[ωB97M(2)//PBE0-D3(BJ)] gas-phase reaction Al(CH3O)I2 → Al(CH3O)I + I (remark: not checked against measurements): molar enthalpy of reaction at 298 K = 334.4 kJ mol⁻¹
[CCSD(T)//ωB97X-D3(BJ)] RhCl(PF3) + H2 → RhH2Cl(PF3) (gas phase, oxidative addition) (remark: the same calculation in ωB97M-V missed its lab check on transition metals' reaction enthalpies): enthalpy change from reactants to products at 298 K = -145.1 kJ mol⁻¹
[r²SCAN-D4//ωB97X-D3(BJ)] the gas-phase oxidative addition Mo(CH2CHCH2)Cp(CO) + SiH2Cl2 → MoH(CH2CHCH2)(SiHCl2)Cp(CO) (remark: the same calculation in ωB97M-V missed its lab check on transition metals' reaction enthalpies): enthalpy change from reactants to products at 298 K = -154.5 kJ mol⁻¹
[optB88-vdW//PBE0-D3(BJ)] gas-phase reaction SiH3N(C(CH3)(NCH3))(CH3) → CH3NC(CH3)NCH2 + SiH4 (remark: not checked against measurements): molar enthalpy of reaction at 298 K = 159.7 kJ mol⁻¹
[PBE0-D3(BJ)] the gas-phase reaction Al(C2H5)2(MeCp) → AlH(C2H5)(MeCp) + C2H4 (remark: the same calculation in ωB97M-V missed its lab check): molar enthalpy of reaction at 298 K = 125.3 kJ mol⁻¹, entropy change of the reaction at 298 K and 1 bar = 151 J/(mol K)
[ωB97M(2)//PBE0-D3(BJ)] the gas-phase reaction ZnMe2 + NH3 → ZnMe(NH2) + CH4 (remark: not checked against measurements): reaction enthalpy change, ΔH_rxn (298 K) = -37.8 kJ mol⁻¹
[ωB97M-V//ωB97X-D3(BJ)] gas-phase protolysis Rh(C2H4)2Cp + HCl → Rh(C2H4)2Cl + CpH (remark: this method missed its lab check on transition metals' reaction enthalpies): enthalpy change from reactants to products at 298 K = 91.0 kJ mol⁻¹, reaction Gibbs energy Δ_rG at 100 °C and 1 bar = 78.3 kJ mol⁻¹, reaction Gibbs energy Δ_rG at 200 °C and 1 bar = 74.9 kJ mol⁻¹, reaction Gibbs energy Δ_rG at 300 °C and 1 bar = 71.6 kJ mol⁻¹, reaction Gibbs energy Δ_rG at 400 °C and 1 bar = 68.5 kJ mol⁻¹
[ωB97M-V//PBE0-D3(BJ)] the gas-phase reaction CH3CHNC(CH3)NC(CH2)CH3 → CH3CHNCNC(CH2)CH3 + CH3 (remark: not checked against measurements): molar enthalpy of reaction at 298 K = 343.6 kJ mol⁻¹